| crystal | symmetry | functional | result |
|---|---|---|---|
| tetragonal Ga5MgZn | P4/mmm | DFT-r2SCAN | bulk resistivity times mean free path along the axis where the product is largest 8.17 ×10⁻¹⁶ Ω m² |
| trigonal barium cadmium tantalate | P-3m1 | DFT-r2SCAN | electron DOS effective mass 1.4 m_0; electron effective density of states (Nc) at 300 K 4e+19 cm⁻³; splitting between the lowest and second-lowest conduction bands 0.14 eV; mh* 1.4 m_0; hole DOS effective mass 8.4 m_0; effective DOS Nv (T = 300 K) 6.1e+20 cm⁻³ |
| orthorhombic Al2InN3 | Cmc21 | DFT-r2SCAN | electric field gradient Vzz at In 3.92 ×10²¹ V/m²; electric field gradient asymmetry η at the indium nucleus 0.35; In quadrupolar coupling magnitude 73.2 MHz; position of the highest-frequency peak in the indium NQR spectrum 12.1 MHz; electric field gradient Vzz at Al 0.28 ×10²¹ V/m²; electric field gradient asymmetry η at the aluminum nucleus 0.41 |
| trigonal CeNiNpO6 | P-31c | r2SCAN+U | V/N 13.4 A^3/atom |
| orthorhombic GaS8Ti2V2 | Imm2 | DFT-r2SCAN | electric field gradient Vzz at Ga 1.42 ×10²¹ V/m²; electric field gradient asymmetry η at the gallium nucleus 0.98; Ga quadrupolar coupling magnitude 5.87 MHz; position of the highest-frequency peak in the gallium NQR spectrum 3.37 MHz; electric field gradient Vzz at Ti -1.95 ×10²¹ V/m²; electric field gradient asymmetry η at the titanium nucleus 0.35 |
| tetragonal HfNbZn6 | P4/mmm | DFT-r2SCAN | enthalpy of formation -0.21 eV atom⁻¹ |
| tetragonal RuSc2 | I4/mmm | DFT-r2SCAN | electric field gradient Vzz at Sc 1.09 ×10²¹ V/m²; electric field gradient asymmetry η at the scandium nucleus 0.00; Sc quadrupolar coupling magnitude 5.78 MHz; position of the highest-frequency peak in the scandium NQR spectrum 1.24 MHz; electric field gradient Vzz at Ru 4.96 ×10²¹ V/m²; electric field gradient asymmetry η at the ruthenium nucleus 0.00 |
| tetragonal Al2Ga2Pr | I4/mmm | DFT-r2SCAN | Al 3p orbital occupancy per atom 2.0; Al 3p-band center vs. EF (occupied states) -4.24 eV |